Computed values

We ran r²SCAN on the (111) surface plane of Hf₆In₂S (Fm3̄m) (10.5 Å film) and found that its surface energy γ is 2.02 J m⁻². When the (001) surface of ScNi4As2 (P42/mnm) (7.4 Å film) is calculated with GGA-PBEsol, the surface energy γ is 1.85 J m⁻². When the (10-10) surface of NiCuSb2 (P-3m1) (3.5 Å film) is calculated with GGA-PBEsol, the surface energy γ is 0.72 J m⁻². We ran r2SCAN+D3(BJ) on the (101̄1) surface plane of A-type Y₂O₃ (P3̄m1) (22.1 Å film) and found that its surface energy γ is 2.32 J m⁻². In the lab, Y2O3 (cubic, Ia-3) shows a mean surface energy of 1.66 J/m² (surface enthalpy). When the (112̄0) surface plane of Mg₂Cd₃S₄Te (R3m) (6.3 Å film) is calculated with optB88-vdW (remark: doubtful: it includes the strain energy of another functional's geometry), the surface energy γ is 0.59 J m⁻². When the (010) surface plane of ordered Ga₀.₄Al₀.₆As (Cm) (6.0 Å film) is calculated with HSE, the surface energy γ is 0.81 J m⁻². We ran r²SCAN on the (001) surface of Ca2W2N5 (C2/m) (5.7 Å film) and found that its surface energy γ is 0.94 J m⁻². We ran r²SCAN on the (11-20) surface of Sc2In2S (R-3m) (3.5 Å film) and found that its surface energy γ is 0.89 J m⁻².